DFT results

Mg₃WN₄(1 2 0) slab [Pmn2₁, #31]; r2SCAN; surface energy per unit area 1.34 J m-2
Ba₂Sr₄Ge₃N₄(1 0 0) slab [Ccce, #68]; r2SCAN; surface energy per unit area 0.27 J m-2
(ClF2)(PF6) [P-1], (110) surface; r2SCAN+rVV10; surface energy per unit area 0.13 J m-2
pyrochlore Gd₂Sn₂O₇(1 1 1) slab; r2SCAN; surface energy per unit area 1.38 J m-2
Mg₄MnTe₄S(3 1 0) slab [I-4, #82]; r2SCAN+rVV10; surface energy per unit area 0.61 J m-2
ZnMo₂O₄(3 1 1) slab [Fd-3m, #227]; r2SCAN+U; surface energy per unit area 1.74 J m-2
Ag₂Te₃(10-17) slab [R-3m, #166]; r2SCAN+rVV10 (remark: perhaps lowered by a distortion); surface energy per unit area 0.47 J m-2
Cu₂In₂Te₃S(2 1 0) slab [C2, #5]; r2SCAN+rVV10; surface energy per unit area 0.53 J m-2
GaAlGeSiAs₂(11-21) slab [P6₃mc, #186]; r2SCAN+rVV10 (remark: may be polar); surface energy per unit area 1.16 J m-2
CaFe2Co2 [I4/mmm], (105) surface; r2SCAN (remark: perhaps lowered by a distortion); surface energy per unit area 1.42 J m-2
TlSn₂Br₅(0 1 0) slab [P2₁/c, #14]; r2SCAN+rVV10; surface energy per unit area 0.21 J m-2
ZnGa₂SiAs₄(1 0 1) slab [I-42m, #121]; r2SCAN; surface energy per unit area 0.94 J m-2
Na₈Li(CN₂)₃(N₃)₃(2 2 1) slab [P4/mmm, #123]; r2SCAN (remark: may be polar); surface energy per unit area 0.50 J m-2
TiVTc₄(1 0 2) slab [P4/mmm, #123]; PBEsol; surface energy per unit area 3.21 J m-2
TiVO₃(11-20) slab [R3c, #161]; r2SCAN+U; surface energy per unit area 1.64 J m-2
TlMo₃Te₃(10-10) slab [P6₃/m, #176]; r2SCAN+rVV10; surface energy per unit area 0.28 J m-2
Ti₂Ni₂Sn(1 0 1) slab [P4₂/mnm, #136], spin-paired calculation; r2SCAN; surface energy per unit area 1.78 J m-2
BaBiO₃(2 1 0) slab [Pm-3m, #221]; r2SCAN+rVV10; surface energy per unit area 0.74 J m-2
TiPt₇BeSi(0 0 1) slab [I4mm, #107]; r2SCAN; surface energy per unit area 1.74 J m-2
LiGa₃SnP₄(0001) slab [R3m, #160]; r2SCAN+rVV10 (remark: may be polar); surface energy per unit area 0.60 J m-2
FeSe₂(2 1 1) slab [Pa-3, #205], spin-paired calculation; LDA; surface energy per unit area 1.31 J m-2
HfTiO₄(0 2 1) slab [P2/c, #13]; r2SCAN; surface energy per unit area 1.39 J m-2
Cu₂CdSiTeS₃(1 1 0) slab [Cm, #8]; r2SCAN; surface energy per unit area 0.45 J m-2
MgAlSiP₃(1 0 0) slab [Cm, #8]; r2SCAN (remark: may be polar); surface energy per unit area 1.03 J m-2
Mn4N3 [I4/mmm], (100) surface; r2SCAN; surface energy per unit area 0.85 J m-2
Zr6PbTe [Pm-3], (312) surface; r2SCAN+rVV10; surface energy per unit area 1.57 J m-2
Ta3NbN4 [P-6m2], (40-41) surface; r2SCAN; surface energy per unit area 3.17 J m-2
SnGeSi₂(0 1 1) slab [I2₁2₁2₁, #24]; r2SCAN; surface energy per unit area 1.16 J m-2
LaCuTeSe [P21/c], (111) surface; r2SCAN+rVV10; surface energy per unit area 0.72 J m-2
CdSb₂Se₂S₂(1 0 3) slab [Pnma, #62]; r2SCAN+D4 (remark: may be polar); surface energy per unit area 0.33 J m-2
ZrNb₂SbTe₆(0 0 1) slab [I4/mmm, #139]; r2SCAN+rVV10 (remark: may be polar); surface energy per unit area 0.83 J m-2
Be₂GeSiN₄(1 0 1) slab [P-4m2, #115]; r2SCAN (remark: may be polar); surface energy per unit area 3.03 J m-2